1. MgBe2ZnSeS3 (Cm, No. 8): DFT-PBEsol static dielectric constant 8.3
2. Ag2AlGaS4 (I-4, No. 82): PBEsol+D3(BJ) static dielectric constant 8.9
3. HfZr2SiO8 (I-42m): DFT-PBEsol static dielectric constant 21.5
4. cubic zinc dioxide, -3% biaxial strain in the (001) plane: DFT (r2SCAN) static dielectric constant 9.9
5. MgZnTe2 (I-42d): DFT-PBEsol static dielectric constant 9.6
6. Li2GeSe2Te (Imm2, No. 44), +3% biaxial strain in the (001) plane: DFT-PBEsol (remark: doubtful) static dielectric constant 9.8
7. α-PbO2-type titanium(IV) oxide, -1.2% uniaxial strain along [010]: DFT (r2SCAN) static dielectric constant 65.4; vs expt.: unstrained TiO2 (tetragonal): static permittivity 100 (at 1 MHz)
8. Pb2SrS3 (P-3m1, No. 164): DFT-PBEsol (remark: doubtful) static dielectric constant 43.8
9. RbBaSrO6I (R3), on the lattice of CsBaSrO6I: DFT-PBEsol static dielectric constant 9.9
10. Cs3H2F (Immm), +0.75% biaxial strain in the (001) plane: DFT-PBEsol static dielectric constant 10.9
11. MgAg2SiS4 (I-42m), at 1 GPa: DFT-PBEsol static dielectric constant 8.4
12. rock-salt AgCl (Fm-3m), +1.6% uniaxial strain along [111], other dimensions held: DFT-PBEsol static dielectric constant 13.3; vs expt.: unstrained AgCl (Fm-3m): static permittivity 11.2 (298 K, at 1 MHz)
13. NaBiSe2 (R3m, No. 160): DFT-PBEsol (remark: doubtful) static dielectric constant 34.3
14. CsZnAs (C2/m, No. 12): r2SCAN+D3(BJ) static dielectric constant 10.4
15. BeSnPAs (Cc, No. 9): DFT-PBEsol (remark: doubtful) static dielectric constant 14.3
16. FrBe2BO3F2 (R32): DFT-PBEsol static dielectric constant 5.4
17. BaSrAl3GaO8 (P3, No. 143): DFT (r2SCAN) static dielectric constant 11.7
18. GaAl5P5As (Cm, No. 8), at 1 GPa: DFT-PBEsol static dielectric constant 11.0
19. NaAg3HfS4 (P-43m, No. 215): DFT (r2SCAN) static dielectric constant 6.8
20. MgLaCuP2 (P3m1, No. 156): DFT (r2SCAN) static dielectric constant 20.1
21. MgV2O6 (C2/m), -3.6% uniaxial strain along [100], other dimensions held: DFT (r2SCAN) (remark: doubtful: a label or description may not fit the structure that was computed) static dielectric constant 11.5
22. NaGaSe2O8 (C2/m, No. 12), on the lattice of AgGaSe2O8: DFT (r2SCAN) static dielectric constant 8.3
23. CsLiGeF6 (P312, No. 149): DFT (r2SCAN) static dielectric constant 5.2
24. LiZrPdIn (F-43m): DFT-PBEsol (remark: doubtful) static dielectric constant 28.5